Simulation summary

Calculations on La4AsTe2S [P2/m] with r2SCAN+rVV10 yield a quadrupole coupling size (S) of 0.568 MHz and a highest NQR line (S) of 0.285 MHz.
Calculations on tetragonal Sc₂TiCu [P4/mmm, tetragonal] with DFT-r2SCAN yield a quadrupole coupling size (Ti) of 3.97 MHz, a highest NQR line (Ti) of 0.851 MHz, a field gradient Vzz (Cu) of -1.81 ×10²¹ V/m², a field gradient's asymmetry (Cu) of 0.00, a quadrupole coupling size (Cu) of 9.65 MHz and a highest NQR line (Cu) of 4.83 MHz.
With DFT-r2SCAN, we obtain for orthorhombic NaCuTiSeS₂ [Cmcm, orthorhombic] a quadrupole coupling size (Cu) of 6.72 MHz, a highest NQR line (Cu) of 3.83 MHz, a field gradient Vzz (Ti) of 3.15 ×10²¹ V/m², a field gradient's asymmetry (Ti) of 0.19, a quadrupole coupling size (Ti) of 18.8 MHz and a highest NQR line (Ti) of 4.01 MHz.
Calculations on rhombohedral NiRh₄Ge₂ [R3̄m, rhombohedral] with DFT-r2SCAN yield a quadrupole coupling size (Ge) of 0.811 MHz and a highest NQR line (Ge) of 0.135 MHz.